Simulation summary

We ran rev-vdW-DF2 on CH$_{3}$CH$_{2}$CHC_ads on ruthenium (10$\bar{1}$1) (remark: this method missed its lab check) and found that its formation energy (against CH4(g) and H2(g)) is 2.10 eV.
We ran r2SCAN+rVV10 on H2 adsorbed on clean Cu(100) (surface cell area 1.01 nm²) and found that its molecular adsorption energy (negative if bound) is -0.08 eV.
We ran HISS on missing O atom near the interface of amorphous HfO$_{2}$ with amorphous In$_{3}$GaZn$_{2}$O$_{8}$ (in the amorphous In$_{3}$GaZn$_{2}$O$_{8}$, 1.2 Å away from interface 1) (remark: one site in one model; shallow levels aren't counted; the defect moves or rebonds away from this site; a lower structure may be missing) and found that its stable charge with the Fermi level at the VBM of amorphous In3GaZn2O8 is 2 e and its stable charge with the Fermi level at the CBM of amorphous In3GaZn2O8 is 0.00 e.
We ran ωB97M-V//ωB97X-D3(BJ) on the gas-phase dissociation ZnEt(iPr)⁻ → ZnEt + iPr⁻ (remark: not checked against measurements; more diffuse functions might bind the anion more; the ion is at best metastable) and found that its dissociation energy at 0 K is 2.44 eV.